Simulation summary

formula & space group & system & theory & E$_{CBM}$ − E$_{VBM}$ of the bands used (HSE06+SOC) [eV] \\
\hline
ScSiSe$_{3}$ & R$\bar{3}$ & temperature: 300, bands: hse06, carriers: electrons, doping: 19 & r2SCAN's bands fitted to HSE06's (with spin-orbit coupling) & 2.02 \\
Ga$_{4}$Sb$_{3}$As & I$\bar{4}$2m & - & r2SCAN's bands fitted to HSE06's (with spin-orbit coupling) & 0.73 \\
CdAs2 & I4122 & temperature: 300, bands: hse06, carriers: holes, doping: 19 & r2SCAN's bands fitted to HSE06's (with spin-orbit coupling) & 0.93 \\
GaCsP$_{2}$ & P2$_{1}$ & temperature: 900, bands: hse06, carriers: holes, doping: 19 & r2SCAN's bands fitted to HSE06's (with spin-orbit coupling) & 2.43 \\
ZnHgTe$_{2}$ & I$\bar{4}$2d & - & r2SCAN's bands fitted to HSE06's (with spin-orbit coupling) & 0.70 \\
KTl3Te2SeS & P21 & temperature: 300, bands: hse06, carriers: electrons, doping: 19 & r2SCAN's bands fitted to HSE06's (with spin-orbit coupling) & 1.01 \\
BaTe3 & P-421m & temperature: 600, bands: hse06, carriers: holes, doping: 19 & r2SCAN's bands fitted to HSE06's (with spin-orbit coupling) & 1.38 \\
half-Heusler ZrIrAs & F-43m & temperature: 300, bands: hse06, carriers: holes, doping: 19 & r2SCAN's bands fitted to HSE06's (with spin-orbit coupling) & 0.88 \\
antimony selenide & C2/m & temperature: 600, bands: hse06, carriers: electrons, doping: 19 & r2SCAN's bands fitted to HSE06's (with spin-orbit coupling) & 0.75 \\
Sn$_{2}$CuIrRhZr$_{2}$Li & R3m & temperature: 600, bands: hse06, carriers: holes, doping: 19 & r2SCAN's bands fitted to HSE06's (with spin-orbit coupling) & 0.95 \\
AgInSe$_{2}$O$_{8}$ & C2/m & - & r2SCAN's bands fitted to HSE06's (with spin-orbit coupling) & 2.76 \\
Bi$_{2}$Ca$_{3}$Te$_{6}$ & R$\bar{3}$m & - & r2SCAN's bands fitted to HSE06's (with spin-orbit coupling) & 0.27 \\
Bi$_{2}$OSe$_{2}$ & P4/nmm & temperature: 600, bands: hse06, carriers: electrons, doping: 19 & r2SCAN's bands fitted to HSE06's (with spin-orbit coupling) & 0.48 \\
NaCu3TiSe4 & P-43m & temperature: 900, bands: hse06, carriers: electrons, doping: 19 & r2SCAN's bands fitted to HSE06's (with spin-orbit coupling) & 2.37 \\
Cu$_{5}$AgO$_{3}$ & P$\bar{3}$m1 & temperature: 600, bands: hse06, carriers: holes, doping: 19 & r2SCAN's bands fitted to HSE06's (with spin-orbit coupling) & 1.69 \\
HgInAlTe4 & I-4 & temperature: 600, bands: hse06, carriers: holes, doping: 19 & r2SCAN's bands fitted to HSE06's (with spin-orbit coupling) & 1.24 \\
Al$_{2}$Ca$_{3}$Sb$_{4}$ & Pnnm & temperature: 900, bands: hse06, carriers: holes, doping: 19 & r2SCAN's bands fitted to HSE06's (with spin-orbit coupling) & 0.46 \\
W$_{2}$OsTe$_{4}$ & P$\bar{1}$ & temperature: 600, bands: hse06, carriers: holes, doping: 19 & r2SCAN's bands fitted to HSE06's (with spin-orbit coupling) & 0.49 \\
AgNaSbAs & Pna2$_{1}$ & temperature: 900, bands: hse06, carriers: electrons, doping: 19 & r2SCAN's bands fitted to HSE06's (with spin-orbit coupling) & 0.71 \\
NiCd$_{2}$O$_{4}$ & P4$_{1}$22 & temperature: 600, bands: hse06, carriers: holes, doping: 19 & r2SCAN's bands fitted to HSE06's (with spin-orbit coupling) & 2.08 \\
YAuTe2 & P-421m & temperature: 600, bands: hse06, carriers: holes, doping: 19 & r2SCAN's bands fitted to HSE06's (with spin-orbit coupling) & 0.65 \\
SbAsTe$_{3}$ & Pnma & - & r2SCAN's bands fitted to HSE06's (with spin-orbit coupling) & 0.62 \\
Bi$_{2}$TeS$_{2}$ & R3m & temperature: 900, bands: hse06, carriers: holes, doping: 19 & r2SCAN's bands fitted to HSE06's (with spin-orbit coupling) & 0.31 \\
perovskite cadmium metastannate & - & temperature: 300, bands: hse06, carriers: electrons, doping: 19 & r2SCAN's bands fitted to HSE06's (with spin-orbit coupling) & 2.57 \\
Cd$_{2}$BiSbI$_{4}$ & P2/m & temperature: 600, bands: hse06, carriers: electrons, doping: 19 & r2SCAN's bands fitted to HSE06's (with spin-orbit coupling) & 0.52 \\
Li2Ti2NiPdIn2 & P-4m2 & temperature: 600, bands: hse06, carriers: holes, doping: 19 & r2SCAN's bands fitted to HSE06's (with spin-orbit coupling) & 0.60 \\
Cu3Au3Ta2Te8 & R3m & temperature: 600, bands: hse06, carriers: electrons, doping: 19 & r2SCAN's bands fitted to HSE06's (with spin-orbit coupling) & 1.61 \\
KSnSb & P63mc & temperature: 600, bands: hse06, carriers: electrons, doping: 19 & r2SCAN's bands fitted to HSE06's (with spin-orbit coupling) & 0.64 \\
copper vanadium selenide & P$\bar{4}$3m & temperature: 300, bands: hse06, carriers: electrons, doping: 19 & r2SCAN's bands fitted to HSE06's (with spin-orbit coupling) & 1.69 \\
YPS & Pnma & - & r2SCAN's bands fitted to HSE06's (with spin-orbit coupling) & 0.86 \\
HgAs$_{2}$ & Pna2$_{1}$ & temperature: 900, bands: hse06, carriers: electrons, doping: 19 & r2SCAN's bands fitted to HSE06's (with spin-orbit coupling) & 0.93 \\
beryllium phosphide & I$\bar{4}$2d & temperature: 300, bands: hse06, carriers: electrons, doping: 19 & r2SCAN's bands fitted to HSE06's (with spin-orbit coupling) & 1.38 \\